- ordered Mg0.5Cd0.5O (P3m1): GGA-PBEsol calculated bandgap 0.77 eV
- Ba1 Nb1 O6 Sr1 Zr1 (F-43m), (110) biaxial strain, ε = +0.8%: GGA-PBEsol crystal density 6.039 g/cm^3, mean NN distance 2.196 angstrom, shortest Sr–X distance (X in the first shell) 2.879 angstrom, largest Sr–ligand distance in the first coordination shell 2.928 angstrom, ε⊥ (normal to the (110) plane) -0.638 %
- Pb4SnS5 (Immm): PET-OMAD-S (machine-learned potential) average volume per atom 25.3 Å³ per atom
- ordered Sn0.25Si0.25Ge0.5 (R3m), (0001) biaxial strain, ε = +1.6%: GFN1-xTB (tight binding) E_strained − E_unstrained 4.508 meV atom⁻¹, mean biaxial stress (tension positive) 1.782 GPa